Simulation summary

When YTi4N6 (Cmcm, orthorhombic) is calculated with DFT-r2SCAN, the fraction of the positive contribution to thermal expansion canceled by modes with negative Grüneisen parameters at room temperature (r2SCAN) is 0.00 % and the direction-averaged CLTE at room temperature (full QHA with r2SCAN) is 7.9 ppm/K.
When Gd3WO6(BO3) (P6_3, hexagonal) is calculated with DFT-HSE06, the calculated E_gap is 4.82 eV.
We ran DFT-r2SCAN on Ra2Ge (Fm-3m, cubic) and found that its charge-current spin polarization P_j (majority spin positive) is 0.00 %, its minimum plasma frequency over all directions is 0.56 eV, its highest Drude plasma frequency along any direction is 0.56 eV, its ρλ is 596.6 10⁻¹⁶ Ω m², its resistivity–mean free path product along the most favorable axis is 596.6 10⁻¹⁶ Ω m² and its product of bulk resistivity and mean free path along the least favourable axis is 596.6 10⁻¹⁶ Ω m².
When CoRhAs (Pnma, orthorhombic) is calculated with DFT-r2SCAN, the bulk modulus K is 203 GPa.
We ran r²SCAN+rVV10 on Cs5Ga3Se7 (C2/m, monoclinic) and found that its highest AO figure of merit for longitudinal acoustic waves is 66.75 10⁻¹⁵ s³/kg, its maximum Brillouin figure of merit n⁷p²/(ρv) is 673 10⁻⁹ m² s/kg, its pressure coefficient of the mean refractive index is 45.38 10⁻³ per GPa and its largest stress-optical coefficient is 23.47 per TPa.
When Ag2HgO2 (P4_32_12, tetragonal) is calculated with DFT-HSE06, the ΔE_f is -0.14 eV/atom.
When BaMgBiF (P4/nmm, tetragonal) is calculated with r²SCAN+rVV10, the bulk modulus K is 42 GPa.
When a (001) slab of MgCdZn2Te4 (I-42m, tetragonal) is calculated with DFT-r2SCAN, the surface energy is 0.37 J m⁻².
When RbSnP (P63mc) is calculated with r²SCAN+rVV10, the shear modulus is 21 GPa and the elastic modulus is 51 GPa.
We ran Boltzmann equation in r²SCAN, with Sc's mass set to 88.9 on Sc4Al4O11 (P1, triclinic) (temperature: 300, grain: 20, mass of: Sc, mass: 88.9) and found that its direction-averaged κ_L (20 nm grains, 300 K, r²SCAN phonon BTE, one element's mass changed) is 2.99 W/(m K).
We ran r²SCANh on K5Li3Ti8O8(AsO4)8 (P1, triclinic) and found that its volume is 14.4 A^3/atom.
When C15 YRh2 is calculated with Meep, on r²SCAN, the ER of the wire-grid polarizer (WGP) at 365 nm is 27.5 dB and the transmittance of the wire-grid polariser at a wavelength of 365 nm is 69 %.
When the (001) surface of Sr2Mn2O5 (Pbam) is calculated with DFT-r2SCAN, the surface energy is 1.20 J m⁻².
We ran DFT-r2SCAN on a (100) slab of Sr4Nb25O40 (P2/m, monoclinic) and found that its work function φ is 3.26 eV.
We ran r²SCAN+rVV10 on Li3Ir2In3 (R3m, rhombohedral) and found that its calculated density is 9.62 g/cm^3, its energy relative to the most stable decomposition products is -3 meV/atom, its cohesive energy is 3.84 eV/atom and its density of states at the Fermi level is 0.35 per eV per atom.
We ran derived from AMSET without the carriers' screening of phonons (r²SCAN's bands fitted to HSE06's, with spin-orbit coupling), and from the phonons' Boltzmann equation (r²SCAN+rVV10) on BaAu2SnS4 (I222, orthorhombic) and found that its ZT_max (n-type, T = 900 K, κ_ph scaled from 300 K) is 0.42.